Q: What does r²SCAN give for Ge5 La5 Rh2 in No. 12?
A: The interband ε2 (0.5 eV) is 58, the interband ε2 (0.75 eV) is 42, the interband ε2 (1 eV) is 38, the interband ε2 (1.25 eV) is 26, the interband ε2 (1.5 eV) is 19 and the interband ε2 (2 eV) is 15.